NbOI2 (C2); PBE+D3(BJ); shortest distance from Nb to its first shell of neighbours 1.855 Å; longest distance from Nb to its first shell of neighbours 2.038 Å
Hf2TaSe6 (hafnium tantalum selenide), free-standing 2D crystal, biaxially strained in plane by +1.6%; PBE; calculated band gap 0.0 eV
Na2HfMoO6 (sodium hafnium molybdenum oxide) (R3); HSE06@PBE; calculated band gap 3.6 eV
MoSi2-type OsAl2, (001)-plane biaxial strain: +1.6%, cell clamped out of plane; HSE06+D3(BJ)+SOC (remark: doubtful: the step to a band edge, which was taken from another method's bands, may not hold here); calculated band gap 1.0 eV
ordered W0.5Mo0.5S2, free-standing 2D crystal, biaxially strained in plane by +2%; r2SCAN; energy relative to the unstrained cell 12.72 meV/atom; mean in-plane stress, positive in tension 3.417 N/m
NaMgBO3 (C2/c), +1% [100] uniaxial strain, lateral dimensions fixed; PBE; hole mass (harmonic mean over directions) 1.595 m_e; energy relative to the unstrained cell 0.676 meV/atom; uniaxial stress, positive in tension 2.327 GPa
InGa2PAs2 (I-4m2); MACE-MPA-0 (machine-learned potential); volume 25 Å³ per atom
YSc2InN4 (yttrium scandium indium nitride) (I-4m2), under biaxial strain of -2% in the (001) plane; PBE; energy relative to the unstrained cell 11.68 meV/atom; mean in-plane stress, positive in tension -7.537 GPa
In3AlN2Sb2 (Cmm2); rev-vdW-DF2; volume 23 Å³ per atom
BaSrHfTiO6 (F-43m), -1.5% biaxial strain in the (001) plane; PBEsol (remark: without LO-TO splitting); highest zone-center phonon frequency 854 cm⁻¹
ordered Ta0.5Nb0.5C (P-6m2); PBE; formation energy -0.5 eV per atom
MgInAlO4 (magnesium indium aluminum oxide) (R3m), +1% axial strain in the [1-100] direction; SevenNet-0 (machine-learned potential); lowest optical phonon at the zone centre (negative if imaginary) 111.4 cm⁻¹